DFT results

Task: estimate the rigid-ion Morse (force field) result for Mg2SrO3 (#71).
Answer: volume 12.4 Å³/atom